Computed values

LAK on r²SCAN geometries gives SnO2 (P42/mnm) with Cl on 2.08% of the O sites (1.1×10²¹ cm⁻³) (periodic array of neutral dopants, at the undoped r2SCAN lattice, site symmetry mm2, no spin-orbit coupling) (remark: the same calculation in HSE06 missed its lab check; another form is close in energy, and other methods may prefer it) a calculated band gap change of the undoped host at the same electron concentration in a jellium background of -0.002 eV, a shift of the absorption edge to higher energy in the dopant-free host with the same number of extra electrons in jellium of 1.446 eV, an electron optical mass in the jellium-doped pure host at equal carrier density of 0.407 m0 and an unscreened plasma frequency of the undoped host with the same number of electrons in a jellium background of 1.97 eV.